We ran r2SCAN on Cr2CoAl2Si4 in I4/mmm and found that its net spin moment is 0.1 μ_B/atom. We ran r2SCAN+rVV10 on CsSnBr3 in P-1 and found that its net spin moment is 0.0 μ_B/atom.